Computed values

Task: estimate the ωB97X-D3(BJ) result for TS(Co(CO)<sub>3</sub> + H<sub>2</sub>O → CoH(OH)(CO)<sub>3</sub>, gas-phase oxidative addition) (reaction path with spin multiplicity 2).
Answer: absolute frequency of the imaginary mode 1049 1/cm, Hirshfeld fragment charge (first reactant) 0.14 e and integrated spin density on the atoms of reactant 1 1.07

Task: estimate the ωB97X-D3(BJ) result for the transition state of the gas-phase oxidative addition Ru(dmbd)(CO)2 + CH4 → RuH(dmbd)(CH3)(CO)2 (singlet path, step 2 of 2; dmbd: 2,3-dimethylbutadiene).
Answer: absolute frequency of the imaginary mode 746 1/cm and Hirshfeld fragment charge (first reactant) 0.11 e

Q: What does ωB97X-D3(BJ) give for the transition state for the gas-phase ligand-exchange reaction MoO<sub>2</sub>I<sub>2</sub> + Al(CH<sub>3</sub>)<sub>3</sub> → MoO<sub>2</sub>(CH<sub>3</sub>)I + Al(CH<sub>3</sub>)<sub>2</sub>I (reaction path with spin multiplicity 1)?
A: The absolute frequency of the imaginary mode is 105 1/cm, the r(O–Al) for the extra bond linking the two reactants is 1.99 Å, the MBO of the extra O–Al bond between the two reactants is 0.38 and the Hirshfeld fragment charge (first reactant) is 0.21 e.

Task: estimate the ωB97X-D3(BJ) result for the transition state of the gas-phase protolysis HfF4 + HCOOH → Hf(HCOO)F3 + HF (singlet path).
Answer: absolute frequency of the imaginary mode 145 1/cm and Hirshfeld fragment charge (first reactant) -0.02 e

Q: What does ωB97X-D3(BJ) give for the transition state of the gas-phase protolysis Ru(C2H5)Cp(CO)2 + HCOOH → Ru(HCOO)Cp(CO)2 + C2H6 (step 1 of 2 on the singlet surface)?
A: The absolute frequency of the imaginary mode is 919 1/cm, the r(Ru–H) for the extra bond linking the two reactants is 1.95 Å, the MBO of the extra Ru–H bond between the two reactants is 0.17 and the Hirshfeld fragment charge (first reactant) is 0.47 e.

Task: estimate the ωB97X-D3(BJ) result for the transition state of the gas-phase ligand exchange MoCl5 + SiH3N(CH3)2 → Mo(N(CH3)2)Cl4 + SiH3Cl (reaction path with spin multiplicity 2).
Answer: absolute frequency of the imaginary mode 125 1/cm, Hirshfeld fragment charge (first reactant) 0.02 e and integrated spin density on the atoms of reactant 1 1.00

Q: What does ωB97X-D3(BJ) give for the HCl + Si(OCH<sub>3</sub>)(OSiH<sub>3</sub>)<sub>3</sub> → CH<sub>3</sub>OH + SiCl(OSiH<sub>3</sub>)<sub>3</sub> transition state (gas phase) (singlet path; second reactant: a molecular model of a methoxy group; surface modeled: silica)?
A: The absolute frequency of the imaginary mode is 52 1/cm and the Hirshfeld fragment charge (first reactant) is -0.02 e.

Task: estimate the ωB97X-D3(BJ) result for the transition state of the gas-phase oxidative addition IrCp(CO) + SiH4 → IrH(SiH3)Cp(CO) (along the triplet reaction coordinate).
Answer: absolute frequency of the imaginary mode 187 1/cm, Hirshfeld fragment charge (first reactant) 0.01 e and integrated spin density on the atoms of reactant 1 1.70

Task: estimate the ωB97X-D3(BJ) result for the transition state of the gas-phase oxidative addition Rh(C2H4)Cp + CH3CH2I → Rh(C2H4)(C2H5)CpI (singlet path).
Answer: absolute frequency of the imaginary mode 383 1/cm and Hirshfeld fragment charge (first reactant) -0.01 e

Q: What does ωB97X-D3(BJ) give for the transition state of the gas-phase abstraction Ru(C2H5)Cp(CO)2 + CH3 → Ru(CH3CH)Cp(CO)2 + CH4 (doublet path)?
A: The absolute frequency of the imaginary mode is 1618 1/cm, the Hirshfeld fragment charge (first reactant) is 0.05 e and the integrated spin density on the atoms of reactant 1 is 0.48.

Task: estimate the ωB97X-D3(BJ) result for TS(TaBr<sub>5</sub> + SiH<sub>2</sub>Cl<sub>2</sub> → Ta(SiHCl<sub>2</sub>)Br<sub>4</sub> + HBr, gas-phase silylation) (reaction path with spin multiplicity 1).
Answer: absolute frequency of the imaginary mode 307 1/cm and Hirshfeld fragment charge (first reactant) 0.09 e

Q: What does ωB97X-D3(BJ) give for the gas-phase insertion transition state [RhH(CO)<sub>4</sub>···SiH<sub>2</sub>]‡ leading to Rh(SiH<sub>3</sub>)(CO)<sub>4</sub> (step 1 of 2 on the singlet surface)?
A: The absolute frequency of the imaginary mode is 353 1/cm and the Hirshfeld fragment charge (first reactant) is 0.31 e.

Q: What does ωB97X-V give for TS(MoOCl<sub>4</sub> + SiHCl<sub>3</sub> → MoO(SiCl<sub>3</sub>)Cl<sub>3</sub> + HCl, gas-phase silylation) (reaction path with spin multiplicity 1)?
A: The absolute frequency of the imaginary mode is 892 1/cm, the r(Mo–H) for the extra bond linking the two reactants is 1.98 Å, the MBO of the extra Mo–H bond between the two reactants is 0.22 and the Hirshfeld fragment charge (first reactant) is -0.05 e.

Task: estimate the ωB97X-D3(BJ) result for the transition state of the gas-phase addition MoO2I2 + HI → MoO(OH)I3 (singlet path).
Answer: absolute frequency of the imaginary mode 1181 1/cm and Hirshfeld fragment charge (first reactant) 0.15 e

Task: estimate the ωB97X-D3(BJ) result for the transition state of the gas-phase reaction CoCp(CO) + Si(OH)(OSiH3)3 → CoH(OSi(OSiH3)3)Cp(CO) (singlet path; second reactant: a molecular model of a lone silanol; surface modeled: silica).
Answer: absolute frequency of the imaginary mode 1247 1/cm and Hirshfeld fragment charge (first reactant) 0.22 e

Task: estimate the ωB97X-D3(BJ) result for the transition state of the gas-phase ligand exchange Ir(C2H4)2Cp + AlH3 → IrH(C2H4)2 + AlH2Cp (singlet path, step 1 of 2).
Answer: absolute frequency of the imaginary mode 343 1/cm, r(Ir–Al) for the extra bond linking the two reactants 3.04 Å, MBO of the extra Ir–Al bond between the two reactants 0.15 and Hirshfeld fragment charge (first reactant) 0.22 e